First-principles data

When a sheet of GeSb2STe3 is calculated with rev-vdW-DF2, the formation energy is -0.13 eV/atom.
When HfSSe in C2/m is calculated with r2SCAN+rVV10 (remark: doubtful: it includes the strain energy of another functional's geometry), the formation energy is -1.72 eV/atom.
When TaO2F in P4/mmm is calculated with r²SCAN (remark: doubtful: it includes the strain energy of another functional's geometry), the formation energy is -3.11 eV/atom.
When Pb2Sn2SeSTe2 in Pm (2 + 2 superlattice) is calculated with PBE, the formation energy is -0.40 eV/atom.
We ran PBEsol on ZrSnGeSiO8 in Pm (2 + 2 superlattice) and found that its formation energy is -2.33 eV/atom.
When a sheet of GeSb2Se4 is calculated with LDA (remark: doubtful: it includes the strain energy of another functional's geometry), the formation energy is -0.17 eV/atom.
When a 2D slab of PtSSe is calculated with PBE (remark: doubtful: it includes the strain energy of another functional's geometry), the formation energy is -0.35 eV/atom.
We ran RPBE on hexagonal IrPd in P-6m2 (superlattice, 1/1 stacking) and found that its formation energy is 0.19 eV/atom.
We ran PBEsol on CrMoN2 in P-3m1 (remark: doubtful) and found that its formation energy is -0.88 eV/atom.
We ran SevenNet-0 (machine-learned potential) on tetragonal WSi2 in I4/mmm and found that its formation energy is -0.41 eV/atom. In the lab, WSi2 (I4/mmm) shows a formation enthalpy of -94.1 kJ/mol (298 K).
We ran PBEsol on hexagonal AgAuO4Y2 in P-6m2 and found that its formation energy is -2.29 eV/atom.
When trigonal Ge3Sn in P3m1 is calculated with r²SCAN, the formation energy is 0.07 eV/atom.